Calculated properties

Q: What does HSE06 hybrid DFT give for N-site H (H<sub>N</sub>) in wurtzite AlN (charge-neutral defect, H relaxed from the lattice site to an interstitial-like position next to a vacancy)?
A: The interatomic distance from H to each of its 2 nearest Al among the neighbours of H and of its original site is 1.64 angstrom, the H–Al stretching force constant for the 2 nearest Al atoms among the neighbors of H and of its initial site is 6.5 eV/Å², the interatomic distance from H to its 3rd nearest Al among the neighbours of H and of its original site is 2.12 angstrom, the radial force constant for the 3rd shortest H–Al contact (counting Al atoms neighbouring H or its unrelaxed site) is -1.2 eV/Å², the interatomic distance from H to each of its 2 nearest N among the neighbours of H and of its original site is 2.30 angstrom and the H–N stretching force constant for the 2 nearest N atoms among the neighbors of H and of its initial site is 3.4 eV/Å².

Task: estimate the DFT (PBEsol) result for P-site H (H<sub>P</sub>) in cubic AlP (defect charge +2, H relaxes away from the ideal site).
Answer: interatomic distance from H to each of its 2 nearest Al among the neighbours of H and of its original site 1.92 angstrom, H–Al stretching force constant for the 2 nearest Al atoms among the neighbors of H and of its initial site 0.5 eV/Å², hydrogen–aluminum separation for the 3rd to 4th closest Al atoms in the combined coordination environment of H and its starting site 3.44 angstrom and longitudinal spring constant between hydrogen and its 3rd through 4th nearest aluminum atoms among the neighbors of its relaxed and initial positions -0.3 eV/Å²

Task: estimate the HSE06 hybrid DFT result for O-site H (H<sub>O</sub>) in α-Al<sub>2</sub>O<sub>3</sub> in #167 (q = +1).
Answer: H–Al distance to the 2 nearest Al neighbors 1.91 angstrom, force constant k of the H–Al stretch (2 nearest Al atoms) -0.1 eV/Å², d(H–Al) for the 3rd–4th nearest Al atoms 2.16 angstrom and H–Al bond-stretching force constant k (3rd–4th closest Al atoms) -1.3 eV/Å²